Computed values

Compound	Case	Theory	Born effective charge Z* of Mg (average) [e]	Born effective charge Z* of Zr (average) [e]	Born effective charge Z* of O (average) [e]
Mg-substituted polar orthorhombic ZrO2 with Mg on 3.12% of cation sites, having compensating vacancies on 1.56% and uncompensated vacancies on 1.56% of its O sites	stress-free, one quasi-random Zr31MgO62 cell	r2SCAN+rVV10	2.34	5.29	-2.68